Calculated properties

[vdW-DF-C09] LaSc [Pmma] (remark: doubtful: it includes the strain energy of another functional's geometry): enthalpy of mixing ΔH_mix with respect to pure P63/mmc scandium and P63/mmc lanthanum = 35.09 meV atom⁻¹